Simulation summary

| crystal | symmetry | case | method | remark | result |
|---|---|---|---|---|---|
| PbBrI | R3m | 2D form, 1 monolayer | rSCAN | doubtful | electron affinity 3.74 eV |
| SnOS | P213 | N on the O site (NO), site fraction 1/16 | GGA-PBE | - | lattice constant a 5.809 Å; mean distance from the doped site to its 3 nearest neighbours 2.169 Å; change in volume per atom 0.104 % |
| ordered FeSe0.5Te0.5 | P-6m2 | - | PET-OMat-S (machine-learned potential) | without LO-TO splitting | highest zone-center phonon frequency 168 cm-1 |
| B20 NiSi | P213 | (001) surface, 4.5 Å film | LDA | - | density of states within about 0.2 eV of the Fermi level 0.392 states/eV per atom |
| In6P5As | Cm | - | GGA-PBEsol | - | bulk modulus 66 GPa |
| LaOBiS2 | - | 2D form | LDA | - | calculated band gap 0.83 eV |
| Si6CN7 | Pm | intermediate pair configuration | PBE+D3 | - | net spin moment of the cell 2 μB; largest spin moment on one atom 0.850 μB |
| ZnCl2 | Pna21 | (100) surface, 6.4 Å film | PBE0@PBE | - | electron affinity 2.19 eV |